Calculated properties

Task: estimate the TM result for Co at the Ni position in cubic TiNiSb (titanium nickel antimonide) (#216) (substituted fraction x = 1/8).
Answer: electronic DOS in a window of about ±0.4 eV centered on the Fermi energy 1.103 states/eV per atom

Task: estimate the hybrid DFT (HSE06) result for Ga substituting for Ag in φ-AgIn2 (I4/mcm) (1 in 8).
Answer: electronic DOS in a window of about ±0.4 eV centered on the Fermi energy 0.326 states/eV per atom